Simulation summary

| Formula | Symmetry | Case | Theory | Result | experiment |
|---|---|---|---|---|---|
| ZnCdHg | Fmmm | - | r2SCAN+rVV10 | ρ 10.62 g/cm^3; signed distance to the hull of all other phases (positive above) 70 meV per atom; cohesive energy 1.19 eV/atom; D(EF) 0.26 per eV per atom | - |
| Cd3K2Te4 | Pnma | - | r2SCAN+rVV10 | mean atomic volume 35 Å³/atom | - |
| GeSi7C8 | Pmm2 | carriers: both | a thermal average over PBEsol's bands (fitted to HSE06's, with spin-orbit coupling) | conductivity effective mass of holes from the HSE06 band structure 0.544 m_e | - |
| RaPo | Fm-3m | - | r2SCAN+rVV10 | modulus of rigidity (G) 15 GPa; modulus of elasticity 39 GPa | - |
| Ti2LiN3 (10-1) | C2/c | - | r2SCAN | valence band maximum below the vacuum level 4.9 eV | - |
| Tl6ZnCs6Ge6 | R-3 | - | r2SCAN | K0 9 GPa | - |
| Bi2YO4I | P4/mmm | - | HSE06 | calculated VBM–CBM gap 2.2 eV | - |
| MoNaO2 | P-1 | temperature: 300 | r2SCAN | r2SCAN-BTE phonon thermal conductivity at 300 K, maximised over all directions 17.60 W/(m K); Tr(κL)/3 of the isotopically pure material at 300 K (BTE, r2SCAN functional) 13.38 W/(m K); proportion of heat-carrying phonon scattering due to four-phonon interactions in an r2SCAN BTE calculation at 300 K 7.9 %; Λ50 at 300 K (phonon BTE, r2SCAN) 42.2 nm; a-axis lattice thermal conductivity at 300 K (r2SCAN, phonon BTE) 17.59 W/(m K); b-axis κl at T = 300 K obtained by solving the BTE with the r²SCAN functional 15.24 W/(m K) | - |
| Sc2BiCsO6 | R-3 | - | r2SCAN | formation energy per atom -2.5 eV/atom | - |
| Mg2LaLi | P4/nmm | - | r2SCAN | mean atomic volume 26 Å³/atom | - |
| Cu4BeP2 | Ibam | - | r2SCAN | mean atomic volume 12 Å³/atom | - |
| SnHg2Ag3CsAs4Te2Se10 | P1 | - | r2SCAN+rVV10 | total magnetic moment per atom 0.0 μB/atom | - |
| SiC | R-3m | temperature: 300 | r2SCAN | r2SCAN-BTE phonon thermal conductivity at 300 K, maximised over all directions 48.24 W/(m K); Tr(κL)/3 of the isotopically pure material at 300 K (BTE, r2SCAN functional) 30.95 W/(m K); proportion of heat-carrying phonon scattering due to four-phonon interactions in an r2SCAN BTE calculation at 300 K 34.2 %; Λ50 at 300 K (phonon BTE, r2SCAN) 51.3 nm; a-axis lattice thermal conductivity at 300 K (r2SCAN, phonon BTE) 21.93 W/(m K); b-axis κl at T = 300 K obtained by solving the BTE with the r²SCAN functional 21.93 W/(m K) | SiC (6H, P63mc): thermal conductivity 4.9 W/(cm K) (single crystal, in the basal plane, 300 K, n-type, N impurity 1e17 per cm3, longitudinal heat flow) |
| Ta3TiSr4O12 | Cmmm | - | r2SCAN | variation of reflectance R with polarisation at 633 nm 5 points; imaginary part of the interband dielectric function averaged over 800–2500 nm 0.5; mean absorption cross section per unit volume of a small sphere in water at wavelengths from 700 to 1350 nm 51.9 μm² per μm³; mean absorption cross section per unit volume of a small sphere in water at wavelengths from 400 to 700 nm 7.4 μm² per μm³ | - |
| TiBi2O5 | Cmc2_1 | - | r2SCAN | calculated Eg (direct) 3.14 eV | - |
| Ru4Ba3O12 | Im-3m | - | r2SCAN | K0 177 GPa | - |